We ran DFT-PBEsol on wurtzite AlN doped with Sc (16.7% of all cation sites), with the dopants filling adjacent c-planes in sequence (fully relaxed Al40Sc8N48 supercell, single-domain) and found that its e33 is 1.64 C/m2, its e31 is -0.59 C/m2, its e15 is -0.37 C/m2 and its effective piezoelectric stress coefficient e31,f of a clamped film is -1.26 C/m2.
When polar orthorhombic (Pca21) HfO2 with Sr on 3.12% of the cation sites and compensating vacancies on 1.56% of the O sites ((001) thin film under +1% epitaxial strain, equal biaxial, one Hf31SrO63 SQS supercell, single-domain, Cartesian 1 along the longest lattice vector of the polar cell, 3 along +P with fluorite as the zero of polarization) is calculated with DFT-PBEsol (remark: not checked against measurements), the e33 is -1.61 C/m2, the e31 is -2.00 C/m2, the e32 is -1.60 C/m2, the e15 is -0.38 C/m2 and the e24 is 0.51 C/m2.
When cation-deficient wurtzite AlN with 2.08% of cation sites vacant to compensate Zr on 6.25% of cation sites ((0001) layer biaxially strained by +1%, one quasi-random Al44Zr3N48 structure, one polar domain) is calculated with DFT-r2SCAN (remark: not checked against measurements), the e33 is 2.21 C/m2, the e31 is -0.53 C/m2, the e15 is -0.20 C/m2 and the effective piezoelectric stress coefficient e31,f of a clamped film is -1.34 C/m2.
When wurtzite AlN with Zn on 16.7% of the cation sites and Hf on 16.7% of the cation sites ((0001) film at -1% biaxial strain, one quasi-random Al32Zn8Hf8N48 cell, single domain) is calculated with DFT (LDA) (remark: not checked against measurements), the e33 is 2.04 C/m2, the e31 is -0.74 C/m2, the e15 is -0.41 C/m2 and the effective piezoelectric stress coefficient e31,f of a clamped film is -1.71 C/m2.
We ran DFT-PBEsol on wurtzite GaN alloyed with Mg and Hf at 8.33% and 8.33% of the cation sites, respectively ((0001) layer biaxially strained by +2%, one quasi-random Ga40Mg4Hf4N48 structure, one polar domain) (remark: not checked against measurements) and found that its e33 is 1.57 C/m2, its e31 is -0.32 C/m2, its e15 is -0.18 C/m2 and its effective piezoelectric stress coefficient e31,f of a clamped film is -0.87 C/m2.
We ran DFT-r2SCAN on cation-deficient wurtzite Zn0.67Mg0.33O with 4.17% of cation sites vacant to compensate La on 8.33% of cation sites (single-domain, fully relaxed Zn26Mg16La4O48 supercell, one special quasi-random structure) (remark: not checked against measurements) and found that its e33 is 1.63 C/m2, its e31 is -0.56 C/m2, its e15 is -0.86 C/m2 and its effective piezoelectric stress coefficient e31,f of a clamped film is -1.45 C/m2.
When wurtzite Al0.67Sc0.33N alloyed with Y at 8.33% of the cation sites ((0001) layer biaxially strained by -2%, one quasi-random Al28Sc16Y4N48 structure, one polar domain) is calculated with DFT (LDA) (remark: not checked against measurements), the e33 is 2.26 C/m2, the e31 is -0.74 C/m2, the e15 is -0.46 C/m2 and the effective piezoelectric stress coefficient e31,f of a clamped film is -2.16 C/m2.
When cation-deficient wurtzite GaN with 4.17% of cation sites vacant to compensate Hf on 12.5% of cation sites (single-domain, fully relaxed Ga40Hf6N48 supercell, one special quasi-random structure) is calculated with DFT-HSE06 (remark: not checked against measurements), the e33 is 1.39 C/m2, the e31 is -0.32 C/m2, the e15 is -0.24 C/m2 and the effective piezoelectric stress coefficient e31,f of a clamped film is -0.81 C/m2.
When polar orthorhombic (Pca21) ZrO2 with Ga on 12.5% of the cation sites and compensating vacancies on 3.12% of the O sites ((001) thin film under 0% epitaxial strain, equal biaxial, one Zr28Ga4O62 SQS supercell, single-domain, Cartesian 1 along the longest lattice vector of the polar cell, 3 along +P with fluorite as the zero of polarization) is calculated with DFT-r2SCAN (remark: not checked against measurements; the polar phase is strongly distorted), the e33 is -1.07 C/m2, the e31 is 0.44 C/m2, the e32 is -2.36 C/m2, the e15 is -0.09 C/m2 and the e24 is 0.86 C/m2.
When Si-substituted polar orthorhombic HfO2 (6.25% of cation sites) with plane-by-plane dopant filling of adjacent cation planes normal to the Pca2_1 c axis (mechanically free, Hf30Si2O64 cell, monodomain, long axis as 1, polarization as 3, sign of P taken from the fluorite reference) is calculated with r²SCAN+rVV10 (remark: not checked against measurements), the e33 is -1.36 C/m2, the e31 is -2.01 C/m2, the e32 is -1.30 C/m2, the e15 is -0.33 C/m2 and the e24 is 0.55 C/m2.
We ran DFT (LDA) on wurtzite GaN alloyed with Gd at 16.7% of the cation sites ((0001) layer biaxially strained by +1%, one quasi-random Ga40Gd8N48 structure, one polar domain) (remark: not checked against measurements) and found that its e33 is 1.50 C/m2, its e31 is -0.53 C/m2, its e15 is -0.30 C/m2 and its effective piezoelectric stress coefficient e31,f of a clamped film is -1.14 C/m2.
When wurtzite Al0.75Sc0.25N alloyed with Lu at 12.5% of the cation sites (single-domain, fully relaxed Al30Sc12Lu6N48 supercell, one special quasi-random structure) is calculated with r²SCAN+rVV10 (remark: not checked against measurements), the e33 is 2.64 C/m2, the e31 is -0.78 C/m2, the e15 is -0.24 C/m2 and the effective piezoelectric stress coefficient e31,f of a clamped film is -2.54 C/m2.
We ran DFT (LDA) on polar orthorhombic (Pca21) Hf0.5Zr0.5O2 with Te on 3.12% of the cation sites (stress-free, one quasi-random Zr16Hf15TeO64 cell, single domain, axis 1 the long one and 3 along the polarization as counted from fluorite) (remark: not checked against measurements) and found that its e33 is -1.46 C/m2, its e31 is -1.27 C/m2, its e32 is -1.45 C/m2, its e15 is -0.20 C/m2 and its e24 is 0.70 C/m2.
When polar orthorhombic (Pca21) Hf0.5Zr0.5O2 with La on 12.5% of the cation sites and compensating vacancies on 3.12% of the O sites ((001) thin film under +2% epitaxial strain, equal biaxial, one Hf14Zr14La4O62 SQS supercell, single-domain, Cartesian 1 along the longest lattice vector of the polar cell, 3 along +P with fluorite as the zero of polarization) is calculated with DFT-PBEsol (remark: not checked against measurements; the polar phase is strongly distorted), the e33 is -1.25 C/m2, the e31 is -1.78 C/m2, the e32 is -1.86 C/m2, the e15 is -0.12 C/m2 and the e24 is 0.47 C/m2.
When polar orthorhombic (Pca21) HfO2 with Ce on 6.25% of the cation sites ((111) film at -1% biaxial strain, one quasi-random Hf30Ce2O64 cell, single domain, axis 1 the long one and 3 along the polarization as counted from fluorite) is calculated with DFT (LDA) (remark: not checked against measurements), the e33 is -1.69 C/m2, the e31 is -1.08 C/m2, the e32 is -1.38 C/m2, the e15 is -0.07 C/m2 and the e24 is 0.74 C/m2.
We ran DFT-HSE06 on Al-substituted polar orthorhombic ZrO2 with Al on 6.25% of cation sites, having compensating vacancies on 1.56% and uncompensated vacancies on 1.56% of its O sites (cell and ions relaxed to zero stress, single Zr30Al2O62 SQS cell, single-domain state, 1 along the long axis, 3 along P measured from the fluorite phase) (remark: not checked against measurements) and found that its e33 is -1.12 C/m2, its e31 is -1.56 C/m2, its e32 is -1.48 C/m2, its e15 is -0.30 C/m2 and its e24 is 0.85 C/m2.
When wurtzite AlN doped with Mg on 12.5% of cation sites and charge-compensated by vacancies on 4.17% of the N sites (single-domain, fully relaxed Al42Mg6N46 supercell, one special quasi-random structure) is calculated with DFT-HSE06 (remark: not checked against measurements), the e33 is 1.68 C/m2, the e31 is -0.59 C/m2, the e15 is -0.35 C/m2 and the effective piezoelectric stress coefficient e31,f of a clamped film is -1.18 C/m2.
We ran DFT-r2SCAN on wurtzite AlN alloyed with Zn and Ti at 25% and 25% of the cation sites, respectively (single-domain, fully relaxed Al24Zn12Ti12N48 supercell, one special quasi-random structure) (remark: not checked against measurements) and found that its e33 is 1.50 C/m2, its e31 is -0.45 C/m2, its e15 is -0.19 C/m2 and its effective piezoelectric stress coefficient e31,f of a clamped film is -1.14 C/m2.
When cation-codoped polar orthorhombic HfO2 containing Ga (12.5% of cation sites) and Nb (12.5% of cation sites) (cell and ions relaxed to zero stress, single Hf24Ga4Nb4O64 SQS cell, single-domain state, 1 along the long axis, 3 along P measured from the fluorite phase) is calculated with DFT (LDA) (remark: not checked against measurements; functionals disagree widely), the e33 is -1.72 C/m2.
When Ti-alloyed polar Pca2₁ ZrO2 with Ti on 6.25% of cation sites ((001) thin film under -3% epitaxial strain, equal biaxial, one Zr30Ti2O64 SQS supercell, single-domain, Cartesian 1 along the longest lattice vector of the polar cell, 3 along +P with fluorite as the zero of polarization) is calculated with r²SCAN+rVV10 (remark: not checked against measurements; functionals disagree widely), the e33 is -0.52 C/m2.
When wurtzite AlN alloyed with Mg and Si at 8.33% and 8.33% of the cation sites, respectively ((0001) layer biaxially strained by -1%, one quasi-random Al40Mg4Si4N48 structure, one polar domain) is calculated with DFT-r2SCAN (remark: not checked against measurements), the e33 is 1.26 C/m2, the e31 is -0.63 C/m2, the e15 is -0.37 C/m2 and the effective piezoelectric stress coefficient e31,f of a clamped film is -0.97 C/m2.
We ran DFT (LDA) on cation-codoped polar orthorhombic HfO2 containing Y (6.25% of cation sites) and Ta (6.25% of cation sites) ((001) thin film under +2% epitaxial strain, equal biaxial, one Hf28Y2Ta2O64 SQS supercell, single-domain, Cartesian 1 along the longest lattice vector of the polar cell, 3 along +P with fluorite as the zero of polarization) (remark: not checked against measurements) and found that its e33 is -2.08 C/m2, its e31 is -2.34 C/m2, its e32 is -1.63 C/m2, its e15 is -0.44 C/m2 and its e24 is 0.56 C/m2.
When wurtzite Al0.67Sc0.33N alloyed with Ga at 16.7% of the cation sites ((0001) layer biaxially strained by -2%, one quasi-random Al24Sc16Ga8N48 structure, one polar domain) is calculated with r²SCAN+rVV10 (remark: not checked against measurements), the e33 is 1.63 C/m2, the e31 is -0.75 C/m2, the e15 is -0.40 C/m2 and the effective piezoelectric stress coefficient e31,f of a clamped film is -1.57 C/m2.
We ran r²SCAN+rVV10 on polar orthorhombic (Pca21) Hf0.5Zr0.5O2 with Yb on 6.25% of the cation sites and compensating vacancies on 1.56% of the O sites (cell and ions relaxed to zero stress, single Hf15Zr15Yb2O63 SQS cell, single-domain state, 1 along the long axis, 3 along P measured from the fluorite phase) (remark: not checked against measurements) and found that its e33 is -1.37 C/m2, its e31 is -1.25 C/m2, its e32 is -1.53 C/m2, its e15 is -0.17 C/m2 and its e24 is 0.66 C/m2.